* TiNb2Pd8 [C2/m]: r2SCAN mean net atomic charge of Ti from Bader analysis 1.57 e, mean net atomic charge of Nb from Bader analysis 1.43 e, mean net atomic charge of Pd from Bader analysis -0.55 e
* ZrTaFe2 [Fm-3m]: r²SCAN with spin–orbit coupling Fe orbital moment for magnetization along the c axis 0.035 Bohr magnetons, iron orbital moment m_orb for S ∥ a 0.029 Bohr magnetons
* intermetallic LaMg₅Sn₂ [Immm, No. 71]: r2SCAN real part of the dielectric function at 633 nm -1.4, ε″(633 nm) 21
* potassium aluminum antimonide (K₃Al₂Sb₃) [Cmcm, No. 63]: HSE06 calculated band gap Eg 1.1 eV
* ytterbium cobalt hydride (Yb₃Co₂H₁₂) [P3̄m1, No. 164]: r2SCAN Co magnetic moment -0.12 Bohr magnetons
* KSeBr₃ [P2₁/m, No. 11]: r²SCAN+rVV10 shifted to the HSE06 gap refractive index at 589 nm in a direction 27° from the a axis 2.09, nb(589 nm) 2.60, n(589 nm) at 33° from c 3.04
* intermetallic MnPd₂Au₆ [C2/m, No. 12]: r2SCAN Drude plasma energy ħΩ_p 5.07 eV, Fermi velocity vF (rms) 7.80 ×10⁵ m/s, ρ0 × λ 15.8 ×10⁻¹⁶ Ω m², smallest principal plasma frequency 4.78 eV, ωp,max 5.47 eV, product of resistivity and electron mean free path along the most favourable axis 13.4 ×10⁻¹⁶ Ω m²
* TaNb4Sb4 [I4/m]: r2SCAN electric field gradient (EFG) Vzz at tantalum nuclei -12.7 ×10²¹ V/m², EFG asymmetry parameter η at the Ta site 0.00, absolute value of eQV_zz/h at the tantalum nucleus 976 MHz, highest NQR transition frequency for Ta 209 MHz, electric field gradient (EFG) Vzz at niobium nuclei -4.38 ×10²¹ V/m², EFG asymmetry parameter η at the Nb site 0.02